Calculated properties

tetragonal hafnium silicate in I4_1/amd, nitrogen–yttrium defect pair (N_O–Y_Hf), charge 0, spin 1, about Cs symmetry, nucleus: O with 1 Si at 1.63 Å and 2 Hf at 2.13 to 2.29 Å, 2.59 Å from the atom with the most spin, mean of 2 alike by HSE => principal ¹⁷O hyperfine value (smallest in size) -2.77 MHz, principal ¹⁷O hyperfine value (middle in size) -2.91 MHz, principal ¹⁷O hyperfine value (largest in size) -20.7 MHz, core-polarization part of the isotropic ¹⁷O hyperfine coupling 4.68 MHz
4H-silicon carbide, gallium–scandium defect pair (Ga_Si–Sc_Si), 4H polytype, charge -1, spin 1/2, on the hexagonal site of Si and the quasi-cubic site of Si, about Cs symmetry, nucleus: Si with 4 C at 1.83 to 1.88 Å, 1.83 Å from the atom with the most spin, mean of 2 alike by PBEsol on HSE06 geometries (remark: the isotropic part lacks core polarization) => isotropic ²⁹Si hyperfine coupling a 16.4 MHz, axial ²⁹Si hyperfine coupling b (A∥ = a + 2b) 0.30 MHz
a-Al2O3 on a-InGaZnO4, Ga atom (bonded to 3 O at 1.77 to 1.80 Å and 1 S at 2.28 Å; bonded to the added S; 1.0 Å into the amorphous InGaZnO4 from the interface) at an O vacancy with added S (charge +2; 1.6 Å into the amorphous InGaZnO4 from the interface) in a stack by r2SCAN ΔSCF on HSE06 geometries (remark: atoms' shifts narrowly missed their lab check; one small model of the interface) => core-level Ga 2p binding-energy shift (relative to the mean line inside the amorphous InGaZnO4 without the defect) 0.19 eV
near-surface H diffusion into the Si-terminated Mo3Si(110) slab, 7 H adatoms per cell (10.3 per nm²), the least tightly bound one going from its lowest-energy adsorbed state to its lowest-energy absorbed state up to 2.15 Å deep, the rest staying on the surface by BEEF-vdW on rescaled rev-vdW-DF2 geometries (remark: not checked against measurements; a lower route may have been missed) => overall barrier (without zero-point energy) 1.06 eV
hydrogenated amorphous silicon carbide (SiC:H) with 42% H (modelled as Si40C44H60), reaction Si-Si + H2S → Si-SH + H-Si of one molecule with one Si-Si bond, lowest found in a search over such bonds by rev-vdW-DF2 on r2SCAN+rVV10 geometries (remark: the same calculation in r2SCAN+rVV10 missed its lab check on reaction energies; the glass is a bond-switching model) => reaction energy (from the free gas and the empty glass, negative if favourable) 0.04 eV
a-GaZnO (Ga:Zn = 1:1), O atom (bonded to 1 Ga and 2 Zn at 1.80 to 1.95 Å) (the 2nd highest in coupling of 3 such), melt-quench model no. 6, without defects by LAK on r2SCAN geometries (remark: such values missed their lab check; a learned potential made the glass) => quadrupole coupling C_Q of ¹⁷O 4.40 MHz
the reaction PF3* → PF2* + F* on Al-terminated Ni2Al3(10-11) by optB88-vdW//rev-vdW-DF2 (remark: the same calculation in rev-vdW-DF2 missed its lab check; an adsorbate has partly split; no saddle, as the path falls straight to the products; further bonds break past the saddle; the top lies below the separated reactants or products) => energy of the proposed path's top above the adsorbed reactant -0.01 eV
sapphire (alumina), platinum incorporated on the aluminum sublattice, spin-polarized, total moment 1 μB at charge state -4 and 0 μB at charge state -5 by HISS (remark: it has rearranged away from the named sites; one charge is never the lowest (negative U); the same atoms are lower as another defect; an unsure charge correction) => mass-weighted displacement ΔQ between the charge states (-4/-5) 7.93 amu^½ Å, largest displacement of an atom between the charge states (-4/-5) 0.98 Å
baddeleyite-type hafnium oxide, calcium–hydrogen defect pair (Ca_Hf–H_i), q = 0, S = 1/2, approximately C1 symmetry by PBEsol on HSE06 geometries (remark: this charge is never the stable one) => net spin on all the Ca atoms 0.01 electrons, net spin on all the H atoms 0.00 electrons, net spin on all the Hf atoms -0.03 electrons, net spin on all the O atoms 1.02 electrons
interstitial Ti solute atom in hydrogen-containing amorphous silicon nitride (SiN:H, 20% H), in the +2 charge state, mean over the most stable site of each cell by r²SCAN (remark: this method missed its lab check; the glass is a bond-switching model) => distance from Ti to its nearest atom 1.86 Å
non-crystalline GeS2, reaction Ge-S + H2 → Ge-H + H-S of one molecule with one Ge-S bond, one typical bond, r = 2.22 Å, θ(Ge–S–Ge) = 106°, nearest neighbors of attacked Ge: 4 S, of leaving S: 2 Ge by r2SCAN+rVV10 (remark: a learned potential made the glass) => zero-point correction to the energy of the molecule beside the bond before it reacts (relative to the free gas and the empty glass) 0.05 eV, zero-point correction to the transition-state energy (relative to the free gas and the empty glass) 0.06 eV, zero-point correction to the reaction energy (from the free gas and the empty glass) 0.15 eV
a-InZnO (In:Zn = 1:2), In atom (with a share of the trapped electrons; neighbours O at 2.08, 2.09 and 2.15 Å; nearest metal In at 2.66 Å; 3.97 Å from the defect) at interstitial H (charge -1; as a hydroxyl; nearest metals Zn at 2.4 Å, Zn at 2.5 Å, In at 2.9 Å, Zn at 3.0 Å and In at 3.1 Å) by LAK ΔSCF on r2SCAN geometries (remark: not checked against measurements; a learned potential made the glass; it may ionize in a larger cell; metals trap two of the electrons, and in HSE06 such forms are almost never as stable as charge +1; includes a lasting rearrangement of the glass; without the cell's charged background, about 0.2 eV higher per unit of positive charge) => core-level In 3d binding-energy shift (relative to its element's mean in the defect-free film) -0.18 eV
interstitial O defect in the near-interface region of model 3 of the SiO2/Si(001) stack, d = 0.1 Å into Si from interface 1, 2-fold Si coordination for q = 0, 2-fold for q = -2 by HSE (remark: one site in one model; its rebonding leaves an atom further out short of a bond) => net spin moment (charge state -2) 0.00 μB, length of the O atom's shortest bond, to Si (charge state -2) 1.617 Å, intrinsic atomic orbital (IAO) charge of the O atom (charge state -2) -0.93 e
H_i close to the Ge(001)–HfO2 boundary, 0.2 Å into the Ge from interface 1, the upper (001) face of Ge against HfO2, bonded to 1 O at charge +1, bonded to 1 O at charge -1 by HISS (remark: one site in one model; one charge is only metastable; includes a wider rearrangement of the stack; the H stays a proton, with its electrons on the stack's own atoms; the same calculation in HSE06 missed its lab check) => transition level above valence band of Ge (+1/-1) 1.44 eV
reaction SiC(CH3)(CHC(CH3)(O))(O)* → acac* + Si* on Rh(100), acac: acetylacetonate by harmonic transition-state theory on rev-vdW-DF2 (remark: this method missed its lab check on barriers) => log10 of the forward rate constant in s⁻¹ (200 °C) 12.1, log10 of the forward rate constant in s⁻¹ (300 °C) 12.2, log10 of the forward rate constant in s⁻¹ (400 °C) 12.3, log10 of the backward rate constant in s⁻¹ (300 °C, per site at unit coverages) 0.0
hydrogen loss from adsorbed H2O (H2O* → OH* + H*) on the Ru(0001) slab carrying 1.9 preadsorbed C5H4Me groups per nm², 1.59 nm² surface supercell by RPBE//rev-vdW-DF2 (remark: not checked against measurements) => reaction energy (each species adsorbed separately) -0.43 eV
bixbyite indium oxide in Ia-3, gallium–nitrogen defect pair (Ga_In–N_O), charge +2, spin 1/2, on the In site with 6 O at a mean 2.19 Å, about C1 symmetry, nucleus: O with 1 N at 1.36 Å and 2 In at 2.26 to 2.34 Å, 1.36 Å from the atom with the most spin by DD-PBE0 on HSE06 geometries => isotropic ¹⁷O hyperfine coupling a -20.9 MHz, axial ¹⁷O hyperfine coupling b (A∥ = a + 2b) -38.3 MHz, quadrupole coupling eQVzz/h of ¹⁷O -11.4 MHz, net spin on the atom (in its Voronoi cell) 0.213 electrons
clean Al(111) surface after addition of 29.0 F/nm², recoil ejection of Al from the surface, kick along the outward normal to the Al atom, which has 6 Al-F and 3 Al-Al bonds to the surface and lies 0.98 Å below the highest atom, 0.83 nm² cell at 0 K, one trajectory after a recoil of 22.91 eV by r2SCAN molecular dynamics => gain in potential energy (at 35.24 fs) 11.89 eV, gain in potential energy (at 41.44 fs) 13.29 eV, gain in potential energy (at 49.55 fs) 14.63 eV, gain in potential energy (at 56.92 fs) 14.97 eV, gain in potential energy (at 66.52 fs) 16.18 eV
Zn at the Σ5 (310)[001] symmetric tilt grain boundary in fcc Ir, substituting for Ir 2.9 Å from the boundary plane, one solute atom per 0.94 nm² by r²SCAN (remark: this method missed its lab check) => segregation energy from a substitutional site in bulk Ir (negative if bound) 0.01 eV
bare tetragonal SrTiO3(001), TiO2-ended, ordered monolayer of the carboxylic acid C7H6O2 (R-COOH → RCOO* + H*, R = phenyl, H* on a surface anion) by r2SCAN+rVV10 on rev-vdW-DF2 geometries (remark: this kind of calculation missed its lab check) => packing density with the lowest energy per molecule (out of 2.2, 3.3 and 4.95) 3.30 molecules/nm²
Li on Ta's site in amorphous Ta50N32O18, mean over sites by PBEsol on r2SCAN geometries (remark: not checked against measurements; a learned potential made the glass) => substitution energy (against bulk Li and bulk Ta) -0.14 eV
a-InGaO (In:Ga = 3:1), O atom (bonded to 2 In and 1 Ga at 1.82 to 2.17 Å) (the lower in coupling of 2 such), melt-quench model no. 6, without defects by r2SCAN with semicore states (remark: such values missed their lab check; a learned potential made the glass) => quadrupole coupling C_Q of ¹⁷O 4.48 MHz
orthorhombic CaNiIn4 in Cmcm, single-crystalline, (011) top surface, in-plane current with I ⟂ [100], specularity parameter p = 0 at all surfaces by r2SCAN + a Boltzmann size-effect model (remark: not checked against measurements; its bulk resistivity comes from a calculation that missed its lab check) => square-wire resistivity at 295 K (5 nm wide) 65.2 μΩ cm, square-wire resistivity at 295 K (10 nm wide) 42.2 μΩ cm, square-wire resistivity at 295 K (20 nm wide) 30.7 μΩ cm
H-terminated Ge(100)-(2×1) with one H per dimer atom, reaction Ge-H* + WF6 → Ge-F* + WHF5 (ligand's swap with surface hydrogen), surface cell area 1.28 nm² by transition-state theory on HSE06-D3(BJ)//r2SCAN+rVV10 with a ωB97M-V cluster correction (remark: not checked against measurements; a higher saddle may lie on the way; the products lie above the transition state) => log10 of the rate of crossing the barrier in s⁻¹ (from the gas at 1 Torr, per free site, 100 °C) -8.7, log10 of the rate of crossing the barrier in s⁻¹ (from the gas at 1 Torr, per free site, 200 °C) -6.6, log10 of the rate of crossing the barrier in s⁻¹ (from the gas at 1 Torr, per free site, 300 °C) -5.2, log10 of the rate of crossing the barrier in s⁻¹ (from the gas at 1 Torr, per free site, 400 °C) -4.2, log10 of the rate constant of crossing the barrier in s⁻¹ (from the adsorbed state, 100 °C) -2.7, log10 of the rate constant of crossing the barrier in s⁻¹ (from the adsorbed state, 200 °C) 0.3